First-principles data

Q: What does r2SCAN shifted to the HSE06 gap give for monoclinic K₃LuO₈P₂ (space group P2₁/m)?
A: The optical absorption edge at 1 μm⁻¹ (direct transitions only) is 7.75 eV, the calculated absorption onset energy minus bandgap is 0.69 eV, the optical absorption edge at 10 μm⁻¹ (direct transitions only) is 8.17 eV, the coefficient of direct absorption for 589 nm light is 0.00 per μm and the theoretical maximum power conversion efficiency of a 0.5 μm thick solar cell from direct absorption is 0.0 %.

Q: What does HSE06 give for Ba3Ga2NbO9 (space group P-3m1)?
A: The calculated energy gap for one spin direction is 5.01 eV.